Simulation summary

compound; symmetry; case; method; result
Na2TiF6 (sodium fluorotitanate); P-62m, No. 189; constrained to the Na2ZrF6 lattice; HSE06; computed electronic band gap 5.85 eV
Cu2CdSnSeS3; Cm, No. 8; -; HSE06; computed electronic band gap 1.08 eV
IrAuCu2; R3m; -; r2SCAN+rVV10; "mean density of states in a window of roughly ±0.2 eV centred on EF 0.606 states/eV per atom; avg. Fermi velocity vF 4.545 10⁵ m/s"
LaPdP; P-6m2; -; r²SCAN; "ρ 7.222 g/cm³; average nearest-neighbor distance 2.701 angstrom; a 4.262 angstrom; lattice constant c 4.038 angstrom; ⟨dNN⟩ (Pd site, 3-fold coordination) 2.461 angstrom"
SrCa2CuN; P4/mmm, No. 123; -; MN12-L; mean density of states in a window of roughly ±0.2 eV centred on EF 0.607 states/eV per atom
V3Mo5; P4/mmm, No. 123; under an applied pressure of 4 GPa; PBEsol; softest optical mode frequency at q = 0 (negative if unstable) 71.90 cm^-1
AsCrF6; R-3, No. 148; -; HSE06; largest local spin magnetic moment μ_spin 2.596 μ_B
HfCuAl2; P4/mmm, No. 123; -; r²SCAN; "ρph(300 K) in the ab plane 12.64 μΩ-cm; c-axis resistivity due to electron-phonon scattering at room temperature 9.803 μΩ-cm; λe-ph 0.250; electron mean free path λ (300 K) 13.39 nm"